Simulation summary

* 2H-tungsten(IV) selenide, Pt incorporated on the W sublattice: r2SCAN+rVV10 nearest-neighbor Pt-Se distance (charge state +1) 2.44 Å, off-center displacement of Pt (charge state +1) 0.59 Å, nearest-neighbor Pt-Se distance (charge state -2) 2.42 Å, off-center displacement of Pt (charge state -2) 0.72 Å